Q: What does DFT-PBE give for WGeSi(001) (Cmcm, #63) (film thickness 11.6 Å)?
A: The average nearest-neighbor distance ⟨d_NN⟩ is 2.572 angstrom, the separation of the film's two opposite outermost atomic planes is 9.901 angstrom and the shortest nearest-neighbor distance is 2.517 angstrom.

Q: What does DFT-PBEsol give for HfNiSi(110) (F-43m, #216) (film thickness 4.0 Å)?
A: The average nearest-neighbor distance ⟨d_NN⟩ is 2.361 angstrom, the separation of the film's two opposite outermost atomic planes is 1.983 angstrom and the shortest nearest-neighbor distance is 2.327 angstrom.

Q: What does DFT-PBE give for the (10-10) surface of wurtzite GaN (P63mc) (13.9 Å film)?
A: The average nearest-neighbor distance ⟨d_NN⟩ is 1.923 angstrom, the separation of the film's two opposite outermost atomic planes is 12.06 angstrom and the shortest nearest-neighbor distance is 1.829 angstrom.

Task: estimate the PBE+D3(BJ) result for a free-standing 2D crystal of Mg2ClBr3 (P2/m, #10) (1L).
Answer: average nearest-neighbor distance ⟨d_NN⟩ 2.605 angstrom, thickness t measured between outermost atomic centres 3.194 angstrom, unit-cell parameter a 3.771 angstrom and cell length b 13.02 angstrom